Computed values

ScTiN in R-3m was studied in r2SCAN meta-GGA, where its E$_{form}$ equals -1.40 eV atom⁻¹. Within HSE06 hybrid DFT, TlRbH$_{2}$S$_{2}$ in Pm is found to have an E$_{form}$ of -0.55 eV atom⁻¹. Within r2SCAN meta-GGA, Zr$_{3}$B$_{2}$N$_{2}$ in R$\bar{3}$m is found to have an E$_{form}$ of -1.55 eV atom⁻¹. Within r2SCAN meta-GGA, AuMg$_{2}$Sr$_{2}$P$_{3}$ in P6$_{3}$/mmc is found to have an E$_{form}$ of -1.11 eV atom⁻¹. Zn$_{2}$Se$_{4}$O$_{9}$ in P$\bar{1}$ was studied in r2SCAN meta-GGA, where its E$_{form}$ equals -0.94 eV atom⁻¹. vanadium dioxyfluoride in Pc was studied in DFT (PBEsol), where its E$_{form}$ equals -2.47 eV atom⁻¹. Within r2SCAN+rVV10, half-Heusler BiNiY in F$\bar{4}$3m is found to have an E$_{form}$ of -0.77 eV atom⁻¹. Within r2SCAN+rVV10, sodium fluoroberyllate in R$\bar{3}$ is found to have an E$_{form}$ of -3.24 eV atom⁻¹. Within r2SCAN meta-GGA, AlNiSi in F$\bar{4}$3m is found to have an E$_{form}$ of -0.53 eV atom⁻¹. Ga$_{3}$AsTe$_{2}$Br$_{2}$ in P3m1 was studied in r2SCAN+rVV10, where its E$_{form}$ equals -0.59 eV atom⁻¹. Within DFT (PBEsol), V2IrB2 in P4/mbm is found to have an E$_{form}$ of -0.69 eV atom⁻¹. Within r2SCAN+rVV10, sodium azide in R$\bar{3}$m is found to have an E$_{form}$ of -0.17 eV atom⁻¹. Experiment gives it a formation enthalpy of 21.71 kJ/mol, or 0.05625 eV/atom (298 K).